[LAK ΔSCF on r²SCAN geometries] amorphous In-Zn-O with In:Zn = 1:2, In atom (with a share of the trapped electrons; neighbours O at 2.15, 2.21, 2.28, 2.31 and 2.34 Å; nearest metal Zn at 2.74 Å; 1.95 Å from the defect) at an O vacancy (charge 0; the missing O was bonded to 3 In and 2 Zn; nearest metals Zn at 1.6 Å, In at 1.9 Å, In at 2.4 Å, Zn at 2.4 Å and In at 2.7 Å) (remark: not checked against measurements; a learned potential made the glass; includes a lasting rearrangement of the glass): core-level In 3d binding-energy shift (relative to its element's mean in the defect-free film) = -0.47 eV
[r²SCAN ΔSCF] zinc-blende indium monophosphide [F-43m, #216], P–P complex (PIn–PIn), charge -2, atom: In with 4 P at 2.51 to 2.60 Å, 4.1 Å from the defect (remark: such values missed their lab check, which had only other elements; one k-point can split like atoms by about 0.3 eV): core-level In 3d binding-energy shift (relative to the perfect crystal) = -0.62 eV, initial-state part of the In 3d shift (relative to the perfect crystal) = -0.58 eV, final-state (screening) part of the In 3d shift (relative to the perfect crystal) = -0.04 eV
[r²SCAN ΔSCF] amorphous In-Zn-O with In:Zn = 5:1, In atom (neighbours O at 2.06, 2.12, 2.14, 2.16 and 2.17 Å; nearest metal In at 3.19 Å), pristine, quenched model 3 (remark: not checked against measurements; a learned potential made the glass): core-level In 3d binding-energy shift (relative to its element's mean in the defect-free film) = -0.11 eV
[HSE06 ΔSCF] amorphous Al2O3 on amorphous InGa3Zn2O8, In atom (bonded to 6 O at 2.07 to 2.43 Å; bonded to the added O; 5.6 Å into the amorphous InGa3Zn2O8 from the other interface) at interstitial O (charge 0; 6.4 Å into the amorphous InGa3Zn2O8 from the interface) in a stack (remark: atoms' shifts narrowly missed their lab check; one small model of the interface; includes a wider rearrangement of the stack; atoms move off their sites): core-level In 3d binding-energy shift (relative to the same atom without the defect) = 0.12 eV